Within r2SCAN, NbPdAgO4 (#44) is found to have a formation energy of -1.56 eV per atom. Within r2SCAN, CrMoTaC (#129) is found to have a formation energy of -0.34 eV per atom. Within r2SCAN, NbTaSi2N6 (#6) is found to have a formation energy of -1.14 eV per atom. AgMn5As2 (#59) was studied in r²SCAN+rVV10, where its formation energy equals -0.27 eV per atom. Within r²SCAN+U, Re2NiO8 (#164) is found to have a formation energy of -1.78 eV per atom. Within r²SCAN+rVV10, Bi2O5 (#15) (spin-unpolarized) is found to have a formation energy of -0.81 eV per atom. Mn4IrTe5 (P63/mmc) was studied in r2SCAN, where its formation energy equals -0.40 eV per atom. Within r2SCAN, NiNb3Si2 (#62) is found to have a formation energy of -0.71 eV per atom.